Simulation summary

graphite (C) (P6_3/mmc, hexagonal) (-0.75% strain applied along the [1-100] axis) was studied in rVV10, where its reflectance at 589 nm equals 27.80 %, its refractive index at 589 nm equals 2.554, its extinction coefficient at 589 nm equals 1.232, its refractive index at 193 nm equals 0.935 and its extinction coefficient at 193 nm equals 0.410. In experiments on unstrained C (graphite, P63/mmc), the refractive index is 2.5 (at 589 nm).

Cu2NiAl3 (P4/mmm, tetragonal) (lattice parameters set to Ru2NiAl3 values) was studied in PBEsol, where its reflectance at 589 nm equals 66.62 %, its refractive index at 589 nm equals 2.748, its extinction coefficient at 589 nm equals 4.346, its refractive index at 193 nm equals 1.112 and its extinction coefficient at 193 nm equals 2.184.

Within PBEsol, Ti4N5 (I4/m, tetragonal) is found to have a reflectance at 589 nm of 40.65 %, a refractive index at 589 nm of 3.073, a refractive index at 193 nm of 2.087 and an extinction coefficient at 193 nm of 2.073.

Cr2B (I4/mcm) (+2% uniaxial strain along [001], other dimensions held) was studied in r2SCAN, where its reflectance at 589 nm equals 59.35 %, its refractive index at 589 nm equals 3.557, its extinction coefficient at 589 nm equals 3.773, its refractive index at 193 nm equals 1.363 and its extinction coefficient at 193 nm equals 2.415.

Within WC, L12 TiPt3 (Pm-3m, cubic) (-3% strain applied along the [110] axis) is found to have a reflectance at 589 nm of 61.08 %, a refractive index at 589 nm of 5.404, an extinction coefficient at 589 nm of 3.812, a refractive index at 193 nm of 1.365 and an extinction coefficient at 193 nm of 1.849.

Within LDA, GaInSbAs (Pmm2) is found to have a reflectance at 589 nm of 40.18 %, a refractive index at 589 nm of 3.778, an extinction coefficient at 589 nm of 1.560, a refractive index at 193 nm of 0.816 and an extinction coefficient at 193 nm of 2.166.

Al7InAs8 (P-3m1, trigonal) was studied in r2SCAN+D3(BJ), where its reflectance at 589 nm equals 55.19 %, its refractive index at 589 nm equals 5.076, its extinction coefficient at 589 nm equals 2.898, its refractive index at 193 nm equals 1.115 and its extinction coefficient at 193 nm equals 2.970.

Ca2CdCuO4 (Cmmm, orthorhombic) was studied in TM, where its reflectance at 589 nm equals 23.92 %, its refractive index at 589 nm equals 2.080, its extinction coefficient at 589 nm equals 1.204, its refractive index at 193 nm equals 1.887 and its extinction coefficient at 193 nm equals 0.877.

BaAg2As2 (I4/mmm) was studied in r2SCAN, where its reflectance at 589 nm equals 38.66 %, its refractive index at 589 nm equals 3.001, its extinction coefficient at 589 nm equals 1.887, its refractive index at 193 nm equals 1.387 and its extinction coefficient at 193 nm equals 1.816.

Within r2SCAN, Y3PdMg2 (P4/mmm, tetragonal) is found to have a reflectance at 589 nm of 50.14 %, a refractive index at 589 nm of 2.224, an extinction coefficient at 589 nm of 2.729, a refractive index at 193 nm of 1.102 and an extinction coefficient at 193 nm of 2.043.

Within PBEsol, Sn4ZnSe5 (I4, tetragonal) is found to have a reflectance at 589 nm of 60.76 %, a refractive index at 589 nm of 4.882, an extinction coefficient at 589 nm of 3.895, a refractive index at 193 nm of 1.319 and an extinction coefficient at 193 nm of 2.014.

BaEuCu2Se2F2 (P4mm, tetragonal) was studied in PBEsol, where its reflectance at 589 nm equals 24.54 %, its refractive index at 589 nm equals 2.922, its extinction coefficient at 589 nm equals 0.328, its refractive index at 193 nm equals 2.323 and its extinction coefficient at 193 nm equals 2.288.

CrCo2PdN (P4/mmm, tetragonal) was studied in r2SCAN, where its reflectance at 589 nm equals 51.79 %, its refractive index at 589 nm equals 3.072, its extinction coefficient at 589 nm equals 2.985, its refractive index at 193 nm equals 1.423 and its extinction coefficient at 193 nm equals 1.777.

Hf6PtAl2 (P-62m, hexagonal) (+1.6% [1-100] uniaxial strain, lateral dimensions fixed) was studied in PBEsol, where its reflectance at 589 nm equals 53.71 %, its refractive index at 589 nm equals 3.956, its extinction coefficient at 589 nm equals 3.102, its refractive index at 193 nm equals 1.568 and its extinction coefficient at 193 nm equals 1.988.

Au6InSn (Cmmm, orthorhombic) (sheared by +1.5% between the [100] and [010] axes) was studied in r2SCAN, where its reflectance at 589 nm equals 73.92 %, its refractive index at 589 nm equals 1.701, its extinction coefficient at 589 nm equals 4.335, its refractive index at 193 nm equals 1.187 and its extinction coefficient at 193 nm equals 1.763.

NiAuSn (F-43m, cubic) was studied in PBEsol, where its reflectance at 589 nm equals 46.52 %, its refractive index at 589 nm equals 3.208, its extinction coefficient at 589 nm equals 2.507, its refractive index at 193 nm equals 1.174 and its extinction coefficient at 193 nm equals 1.693.